Simulation summary

Al1 Ga2 Mg3 (010) surface (Ibam, #72), t_film = 21.3 Å; r2SCAN+SOC (remark: doubtful: it includes the strain energy of another functional's geometry); surface energy: 0.71 J/m²
KAg2PSe4 (I-42m), (100) surface, 3.4 Å film; HSE06 hybrid DFT; surface energy: 0.14 J/m²
Sr8Ag (I4/mmm), (101) surface, 8.4 Å film; GGA-PBEsol; surface energy: 0.37 J/m²
B2 Rh2 Sr1 (010) surface (Fddd, #70), t_film = 9.3 Å; GGA-PBEsol; surface energy: 1.75 J/m²
B4 Ru1 W1 (11-20) surface (P-6m2, #187), t_film = 4.4 Å; GGA-PBEsol; surface energy: 3.51 J/m²
ScAgSnS3 (Cmcm), (010) surface, 13.7 Å film; r2SCAN meta-GGA (remark: doubtful: it includes the strain energy of another functional's geometry); surface energy: 0.21 J/m²
Al1 Ga2 Ir3 (110) surface (P4/mmm, #123), t_film = 8.5 Å; MS1 (remark: doubtful: it includes the strain energy of another functional's geometry); surface energy: 1.68 J/m²
Ag3 Au1 S2 (010) surface (Ibam, #72), t_film = 12.7 Å; GGA-PBEsol; surface energy: 0.27 J/m²
Fe3 Pt4 Ti2 (001) surface (C2/m, #12), t_film = 15.3 Å; HISS (remark: doubtful: it includes the strain energy of another functional's geometry); surface energy: 1.85 J/m²
Ag1 Au2 Cu1 Sn2 (001) surface (Immm, #71), t_film = 13.5 Å; PET-OMat-S (machine-learned potential); surface energy: 0.54 J/m²
Br2 I2 In2 Sn1 (110) surface (C2/m, #12), t_film = 12.4 Å; GGA-PBEsol; surface energy: 0.14 J/m²
Ag2 Ge1 Hg1 S2 Se2 (110) surface (Fmm2, #42), t_film = 11.5 Å; optPBE-vdW (remark: doubtful: it includes the strain energy of another functional's geometry); surface energy: 0.48 J/m²
half-Heusler MgPdSb (110) surface, t_film = 19.9 Å; r2SCAN meta-GGA; surface energy: 0.95 J/m²
Co2Pt3Ni (P-3m1), (0001) surface, 6.4 Å film; EAM (force field); surface energy: 2.58 J/m²
MoPt2 (Immm), (100) surface, 5.5 Å film; rev-vdW-DF2 (remark: doubtful: it includes the strain energy of another functional's geometry); surface energy: 2.50 J/m²
Ni8 Ti1 (101) surface (I4/mmm, #139), t_film = 12.7 Å; r2SCAN meta-GGA; surface energy: 2.68 J/m²